MgSiO3 (C2/m, monoclinic)
functional: revPBE
remark: doubtful: it includes the strain energy of another functional's geometry
formation energy: -2.56 eV per atom
measured: MgSiO3 (α1): formation enthalpy = -1548.9 kJ/mol (298 K)

TiHfCN (R-3m, rhombohedral), neutral interstitial C, supercell size: 32 atoms
functional: DFT-PBEsol
largest shift of a host atom: 0.671 Å

fluorite-type CoSi2(1 1 0) surface (Fm-3m, cubic), d_slab = 3.8 Å
functional: DFT-PBEsol
work function: 4.85 eV
measured: CoSi2 (Fm-3m): work function = 4.55 eV (polycrystal)

Li2LaAl (Fm-3m, cubic), neutral La antisite on the Al site, supercell size: 32 atoms
functional: optB88-vdW
density of states within about 0.4 eV of the Fermi level: 0.508 states/eV per atom

ordered Na0.5Li0.5CrF4 (Immm, orthorhombic)
functional: DFT-PBE
volume: 12.5 Å³ per atom

fluorite-type AuIn2, Ag at the Au position, substituted fraction x = 1/8
functional: DFT (r2SCAN)
remark: doubtful
density of states within about 0.4 eV of the Fermi level: 0.304 states/eV per atom

ordered In0.5Al0.5N(11-20) surface (P3m1, trigonal), d_slab = 8.2 Å
functional: DFT (LDA)
electron affinity: 4.52 eV

GeSi2 (C2/m), (100) surface, 11.8 Å film, hydrogen-capped
functional: DFT-PBE
ionization potential: 4.59 eV

cubic BAs (F-43m, cubic), neutral interstitial As, supercell size: 32 atoms
functional: DFT-PBE
remark: doubtful: the moment doesn't fit the electron count, so bands are partly filled on this k-mesh
net spin moment of the cell: 0.778 μB
largest spin moment on one atom: 0.234 μB

ZnCl2 (R-3m, rhombohedral), 2D sheet, 4 layers thick
functional: r2SCAN+rVV10
ionization potential: 8.17 eV

MnFe2Ni (P4/mmm), (110) surface, 3.4 Å film
functional: DFT-PBEsol
density of states within about 0.2 eV of the Fermi level: 1.351 states/eV per atom
spin polarisation near the Fermi level: -39.14 %
largest spin moment on one atom: 2.983 μB

rock-salt LaP(0 0 1) surface, d_slab = 9.1 Å
functional: PET-OMat-S (machine-learned potential)
surface energy: 0.60 J/m²

ordered LiTa0.5Nb0.5N2(0 1 0) surface (C2/m, monoclinic), d_slab = 7.6 Å
functional: PBE0@PBE
electron affinity: 2.87 eV

HfSiO4(0 1 0) surface (Cmmm, orthorhombic), d_slab = 13.0 Å
functional: DFT-PBE
electron affinity: 5.78 eV

ordered W0.5Mo0.5Si2(0 1 0) surface (Cmmm, orthorhombic), d_slab = 3.9 Å
functional: RPBE
work function: 4.35 eV

PbSnS2(1 0 0) surface (C2/m, monoclinic), d_slab = 8.2 Å
functional: DFT-PBE
electron affinity: 3.42 eV